| Compound | Symmetry | Case | Method | Remark | Result |
|---|---|---|---|---|---|
| amorphous In-Ga-Zn oxide (In:Ga:Zn = 1:1:4) | - | O atom (bonded to 2 Ga and 2 Zn; 3.02 Å from the defect) at an O vacancy holding one H (charge +1; as H on metal; the missing O was bonded to 1 In, 1 Ga and 2 Zn; nearest metals Ga at 1.9 Å, Zn at 2.0 Å, In at 2.5 Å, Zn at 2.6 Å and Zn at 3.3 Å) | r2SCAN | such values missed their lab check; a learned potential made the glass | ¹⁷O NMR quadrupolar coupling parameter C_Q -2.17 MHz; ηQ 0.67 |
| amorphous Al2O3 with 7.2 OH per nm² | - | trimethylgallium adsorbed on a full inhibitor layer of aniline (bound by aniline + OH* → C6H6N* + H2O; 4.5 per nm²), less one molecule per cell,, 1.11 nm² cell | transition-state theory on optB88-vdW//r²SCAN+rVV10 | not checked against measurements; one patch of a glass that a learned potential made; the slab has a lower form; with estimated vibrations | kB T² d ln k_des/dT for molecular desorption at 250 °C 0.91 eV; log10 of the rate coefficient for molecular desorption in s⁻¹ at 150 °C 5.3; log10 of the rate coefficient for molecular desorption in s⁻¹ at 250 °C 7.4; log10 of the rate coefficient for molecular desorption in s⁻¹ at 350 °C 8.7 |
| gaseous AsOBr | - | name: bromooxoarsenic | ωB97M-V without VV10//ωB97X-D3(BJ) | not checked against measurements | isotropic static electronic polarizability 8.15 Å³ |
| the reaction CHCH2OH* + O* → CCH2OH* + OH* on Ru(0001) | - | - | rev-vdW-DF2 | this method missed its lab check | transition-state energy relative to the separately adsorbed reactants 1.49 eV |
| exchange reaction SiH2Cl2(g) + SiH2I2(g) → SiHCl2I(g) + SiH3I(g) | - | - | r²SCAN-D4//ωB97X-D3(BJ) | not checked against measurements | heat of reaction ΔH at 298 K 0.6 kJ/mol |
| reaction [Fe(H2O)6]³⁺ + C5HF6O2⁻ ⇌ [Fe(C5HF6O2)(H2O)4]²⁺ + 2 H2O in aqueous solution | - | ligand, in any protonation state: hexafluoroacetylacetonate | LC-ωPBE-D3(BJ)/SMD//B3LYP-D4 with no outer waters | the same calculation in ωB97M-V/SMD missed its lab check; the method's mean absolute error on like measurements is 8.8 log units | log10 of the association constant at 25 °C 12.9 |
| orthorhombic Ga2 Ni1 Y1 | Cmcm | crystal structure from r2SCAN, cell edges a, c, b in order of increasing length | r²SCAN + Boltzmann transport with a constant relaxation time | this method missed its lab check on Hall coefficients for a constant mean free path; so anisotropic that a polycrystal's value can lie far from the mean | ordinary Hall coefficient for B ∥ a and ωcτ ≪ 1 at 295 K (RH < 0 for electrons) 0.768 ×10⁻¹⁰ m³/C; weak-field ordinary Hall coefficient at 295 K with the magnetic field along the b axis 2.83 ×10⁻¹⁰ m³/C; RH (ordinary, B → 0, B ∥ c, T = 295 K, negative if electron-like) 3.77 ×10⁻¹⁰ m³/C; ordinary Hall coefficient R0 in the weak-field limit at 295 K, averaged over directions (negative for electron-like carriers) 2.46 ×10⁻¹⁰ m³/C |
| (100) ScF3 at the fivefold site | - | reaction ScBr2* + F* + SiBr4(g) → ScBr3* + SiFBr3(g) at a top Sc atom (originally bonded to 5 F), periodic surface cell, 1.62 nm² in area | RPBE//r²SCAN+rVV10 | not checked against measurements; a state may be metastable | energy change on ligand uptake 0.66 eV |
| cubic Al1 Ni2 V1 | Fm-3m | - | r²SCAN + spin-orbit coupling | not checked against measurements; the lattice has imaginary phonons at 295 K in one or more functionals | Fermi surface area (both spin channels included) 27.4 Å⁻²; mean Fermi velocity vF 2.86 ×10⁵ m/s; DOS at EF 0.739 states/(eV atom) |
| SiH(NMe2)3 adsorbed on a free monolayer of MoS2 | - | molecular adsorbate, areal density 0.72 nm⁻² | rev-vdW-DF2//r²SCAN+rVV10 | not checked against measurements | E_slab+ads − E_slab − E_ads,free -0.59 eV |
| methyl-functionalized amorphous SiO2 (model of SiOCH) with 2.8 Si-CH3/nm² and 1.4 OH/nm² | - | reaction O-H* + Hf(NMe2)4 → O-Hf(NMe2)3* + HNMe2 (Hf(NMe2)4 = tetrakis(dimethylamido)hafnium) at a full inhibitor layer of butylphosphonic acid (bound by BuPO3H2 + OH* → PC4H10O3* + H2O; 0.7 per nm²), cell footprint 1.45 nm², gas pressure set to 10 Pa | transition-state theory on rev-vdW-DF2//r²SCAN+rVV10 | not checked against measurements; from a constrained structure, not a true saddle; one patch of a glass that a learned potential made; the slab may have a lower form; the top may be a constrained point on the way into the layer; with estimated vibrations | common logarithm of the net per-site reaction rate in s⁻¹ at 150 °C, competition from other reactions ignored -3.5; common logarithm of the net per-site reaction rate in s⁻¹ at 250 °C, competition from other reactions ignored -3.8; common logarithm of the net per-site reaction rate in s⁻¹ at 350 °C, competition from other reactions ignored -4.1 |
| bare TiN(100) surface | - | reaction RuO4 → RuO3* + O* at a full inhibitor layer of isopropanol (bound by iPrOH → C3H7O* + ½ H2; 5.0 per nm²), less one molecule per cell,, cell footprint 1.78 nm², gas pressure set to 10 Pa | transition-state theory on optB88-vdW//r²SCAN+rVV10 | not checked against measurements; from a constrained structure, not a true saddle; its electronic state is in doubt; other bonds change too; with estimated vibrations | common logarithm of the net per-site reaction rate in s⁻¹ at 150 °C, competition from other reactions ignored 4.3; common logarithm of the net per-site reaction rate in s⁻¹ at 250 °C, competition from other reactions ignored 4.3; common logarithm of the net per-site reaction rate in s⁻¹ at 350 °C, competition from other reactions ignored 4.2 |